{"formula": "amorphous InGaZnO4 of low density (5.24 g/cm³)", "case": "In atom (with a share of the trapped electrons; neighbours O at 2.06, 2.10, 2.24 and 2.60 Å; nearest metal In at 2.78 Å; 4.71 Å from the defect) at interstitial H (charge -1; as a hydroxyl; nearest metals Zn at 2.3 Å, Zn at 2.6 Å, In at 2.9 Å, In at 3.0 Å and In at 3.3 Å)", "xc": "r2SCAN", "remark": "a learned potential made the glass; metals trap two of the electrons, and in HSE06 such forms are almost never as stable as charge +1", "gain of s electrons in the atom's sphere (relative to the same atom without the defect)": 0.10}
{"formula": "pair of neutral P and Ar atoms in vacuum", "case": "lowest electronic state found, relative to the separated-atom limit", "xc": "scalar-relativistic MP2", "remark": "not checked against measurements", "interaction energy (0.15 Å apart) [eV]": 9683.5, "interaction energy (0.2 Å apart) [eV]": 5571.4, "interaction energy (0.25 Å apart) [eV]": 3512.3, "interaction energy (0.3 Å apart) [eV]": 2400.5, "interaction energy (0.35 Å apart) [eV]": 1742.6, "interaction energy (0.4 Å apart) [eV]": 1244.1}
{"formula": "amorphous GaZnO_x (Ga/Zn = 1/1)", "case": "O atom (bonded to 2 Ga and 1 Zn; 3.13 Å from the defect) at an O vacancy (charge +2; the missing O was bonded to 1 Ga and 3 Zn; nearest metals Zn at 2.0 Å, Zn at 2.3 Å, Zn at 2.5 Å, Ga at 3.2 Å and Ga at 3.2 Å)", "xc": "LAK on r2SCAN geometries", "remark": "such values missed their lab check; a learned potential made the glass; includes a lasting rearrangement of the glass", "quadrupole coupling C_Q of ¹⁷O [MHz]": 4.62}
{"formula": "amorphous InGaZnO_x (In/Ga/Zn molar ratio 2/2/1)", "case": "O atom (bonded to 1 In and 2 Ga at 1.88 to 2.18 Å), quenched structure 2, no defects", "xc": "r2SCAN with semicore states", "remark": "such values missed their lab check; a learned potential made the glass", "quadrupole coupling C_Q of ¹⁷O [MHz]": -4.34}